Simulation summary

revTPSS predicts that a neutral tellurium vacancy defect (VTe) (site 1 of 3) in Al₂HgSeTe₃ (space group P1) (35-atom cell) has a calculated widest band gap in the vicinity of the Fermi level of 1.362 eV and a calculated energy of the lowest unoccupied state relative to the highest occupied state of 1.362 eV.
HSE12s gives B₄Ni (space group R3̄m) a calculated Eg of 0.00 eV.
r²SCAN gives the (001) surface of S₃SnSr₂ (space group C2/c) (15.9 Å film) a conduction band minimum below the vacuum level of 1.43 eV.
GGA-PBEsol gives neutral arsenic on the aluminum site (AsAl) (site 5 of 5) in Al₅As₅InSb (space group Pm) (24-atom cell, from the pure elements) an E_form of 2.07 eV.
r2SCAN+D3(BJ) gives the (101) surface of MgHf4In5 (space group P4/mmm) (12.2 Å film) a D(E) averaged from about 0.2 eV below to about 0.2 eV above EF of 0.677 states/eV per atom.
rMS-RPBEl gives the (110) surface of AlCY (space group Cmcm) (9.7 Å film) a calculated Eg of 0.00 eV.
HSE gives the (010) surface of MgNi₂Zr (space group Amm2) (5.0 Å film) (remark: doubtful: it includes the strain energy of another functional's geometry) a surface energy of 1.70 J/m2.
r²SCAN gives the (110) surface of BaY2Ag3 (space group P4/mmm) (5.2 Å film) a vacuum work function of 2.75 eV.
r²SCAN predicts that neutral arsenic on the aluminum site (AsAl) (site 3 of 3) in Al₃As₇Ga₃In (space group R3m) (42-atom cell) has an average outward displacement of the defect's nearest neighbors of 0.139 Å and a displacement d_max of the most displaced host atom of 0.140 Å.
vdW-DF-C09 gives a freestanding sheet of CrSe₈V₃ (space group R3̄m) (1 layer) (remark: doubtful: it includes the strain energy of another functional's geometry) a ΔEf of -0.53 eV per atom.
AM05 gives Li3CuAgO4 (space group Cm) a net spin moment of 0.00 μ_B/atom.
HSE gives neutral selenium on the silver site (SeAg) in AgCrSe₃Sr (space group P2₁/m) (24-atom cell, from the pure elements) (remark: doubtful: it includes the strain energy of another functional's geometry) an E_form of 1.75 eV.
rVV10 predicts that a neutral native hafnium interstitial (Hfᵢ) in Hf₂SSe₇Zr₂ (space group P3m1) (48-atom cell, from the pure elements) has an E_form of -0.62 eV.
PBEsol+DMFT predicts that a gallium atom occupying a cobalt lattice site (GaCo) in Ni2In-type CoGeMn (1 in 12) has a maximum PM-phase persistent d-shell moment of 3.157 μB and a maximum short-time (τ = 0) d-shell moment of 3.394 μB.
BEEF-vdW gives Bi2P2TeS (space group Pmn21) (remark: doubtful: it includes the strain energy of another functional's geometry) a formation energy referenced to the Pnma phases of BiPTe and BiPS of 16.38 meV per atom.
SevenNet-0+D3(BJ) (machine-learned potential) gives K2SrZn2S4 (space group C2/m) an atomic volume of 24.6 Å³ per atom.
r²SCAN gives CaCl₂Cs₂I₂ (space group I4/mmm) a directional harmonic mean hole mass ⟨1/mh*⟩⁻¹ of 1.309 m₀.
GGA-PBEsol gives Al₂SrTe₄ (space group P4/nbm) a ΔEf of -0.82 eV per atom.
rVV10 gives a freestanding sheet of In₂S₂Se (space group R3̄m) (1 layer) a cleaving energy of 0.38 J/m2.
TASK predicts that a sheet of Bi2Sb2Se3Te3 has a conduction band minimum below the vacuum level of 4.44 eV.
vdW-DF3-opt2 predicts that the (101̄0) surface of Pt₃Sc₂Sn (space group P3̄m1) (4.0 Å film) (remark: doubtful: it includes the strain energy of another functional's geometry) has a surface energy of 1.44 J/m2.
GGA-PBEsol predicts that the (110) surface of CrN₂TiW₂ (space group P4mm) (6.3 Å film) has a D(E) averaged from about 0.2 eV below to about 0.2 eV above EF of 0.638 states/eV per atom.
r2SCAN+rVV10 gives CdSn7O8 (space group Pmm2) an atomic volume of 16.8 Å³ per atom.
r²SCAN predicts that a germanium atom occupying a phosphorus lattice site (GeP) (site 2 of 2) in Al₃PSb₂ (space group P3m1) (1 in 8) has a substitution energy E_sub of 1.57 eV.